Simulation summary

[r2SCAN] Si (Fd-3m) doped with 1.56 at.% substitutional Ga (7.7×10²⁰ cm⁻³), periodic array of neutral dopants, at the undoped r2SCAN lattice, no spin-orbit coupling (remark: not checked against measurements): hole–dopant coupling strength (RMS matrix element × cell volume, Δk = 0.58 Å⁻¹, 0.29 eV from the VBM) = 73 eV Å³
[PBEsol ΔSCF on r2SCAN+rVV10 geometries] Co(0001) (clean surface), O atom (in CO; bonded to C) of the adsorbed product of the step Ru(dmbd)(CO)3 → Ru(dmbd)(CO)2* + CO* (dmbd = 2,3-dimethylbutadiene), coverage 1.19 per nm² (remark: its lab check passed, but had no case like this; the product may have lower forms): O 1s core-electron binding energy (CEBE) from EF on a scale anchored to one measured line = 530.83 eV
[PBEsol] zinc-blende SiGe, H_i diffusion, an ordered alloy, path: the lowest for long-range travel, charge +1 (remark: not checked against measurements): barrier height for migration = 0.45 eV, ΔVm (> 0 if the migration barrier rises under compression) = -5.9 Å3, lowest slope of migration energy vs. tensile biaxial strain in the (001) plane among hop orientations = 28 meV/%, strain derivative of the migration barrier for biaxial strain in the (001) plane (tensile positive), maximum over orientations = 42 meV/%, min. dE_m/dε over orientations (uniaxial stress ∥ [110], tensile ε > 0) = 2 meV/%, upper limit over orientations of the slope of hopping barrier versus tensile strain, uniaxial loading along [110] = 24 meV/%
[harmonic transition-state theory on r2SCAN+rVV10//rev-vdW-DF2] reaction CH2CHCH(CH2)O* + O* → CH2CH(O)CHCH* + OH* on the Mo(110) surface (remark: the same calculation in rev-vdW-DF2 missed its lab check on barriers): log10 of the forward reaction rate per site in s⁻¹ at unit coverages and 200 °C = 1.0, log10 of the forward reaction rate per site in s⁻¹ at unit coverages and 300 °C = 3.2, log10 of the forward reaction rate per site in s⁻¹ at unit coverages and 400 °C = 4.7, 300 °C reverse rate constant per site at unit coverages, log10(k/s⁻¹) = 7.2
[r2SCAN + SOC] Zn3Y (space group Pnma), r2SCAN structure, axes b < a < c: ⟨vF⟩ = 5.06 ×10⁵ m/s
[harmonic transition-state theory on optB88-vdW//rev-vdW-DF2] Co(CH3N(CH3)CH2CHN(CH3)CH3)Cl2(ad) → CoCl2(ad) + CH3N(CH3)CH2CHN(CH3)CH3(ad) on CoSi2(111) (Si-terminated) (remark: the same calculation in rev-vdW-DF2 missed its lab check on barriers; a bond is so stretched that an adsorbate may be little more than its pieces; the barrier may be far too high, as the path may not begin at the reactant's lowest pose; no saddle was found on the path): log10(kf/s⁻¹) at 200 °C = 6.8, log10(kf/s⁻¹) at 300 °C = 8.1, log10(kf/s⁻¹) at 400 °C = 9.0
[harmonic transition-state theory on optB88-vdW//rev-vdW-DF2] reaction Mo((CH3)3CN)2(N(CH3)2)2* → Mo((CH3)3CN)2(N(CH3)2)* + N(CH3)2* on Mo/N-terminated β-Mo2N(001) (remark: the same calculation in rev-vdW-DF2 missed its lab check on barriers; the program warned about an electronic state): log10(kf/s⁻¹) at 200 °C = 5.9, log10(kf/s⁻¹) at 300 °C = 7.3, log10(kf/s⁻¹) at 400 °C = 8.2, 300 °C reverse rate constant per site at unit coverages, log10(k/s⁻¹) = 5.1, log10 of the reactive sticking coefficient at 300 °C = 0.0
[ωB97M-V//ωB97X-D3(BJ)] gaseous HfCpCl3, name: trichloro(cyclopentadienyl)hafnium: E(cation, optimized) − E(cation, neutral geometry) = -0.43 eV, energy of the optimised anion relative to the vertically formed anion = -0.40 eV